First-principles data

With DFT-PBEsol, we obtain for TiCoIrAl (P4mm) a net magnetization of 0.2 μ_B/atom.
Calculations on VWS3Te (P3m1) with DFT-PBE (remark: doubtful: it includes the strain energy of another functional's geometry) yield a formation energy from the elements of -0.6 eV/atom.
Calculations on MnFe3Pd2Co2 (P4mm) with PET-OMat-S (machine-learned potential) yield a softest optical mode frequency at q = 0 (negative if unstable) of 77.40 cm⁻¹.
Calculations on ScIn3O6 (Cm) with DFT-PBE yield an effective mass of electrons of 0.25 m_0.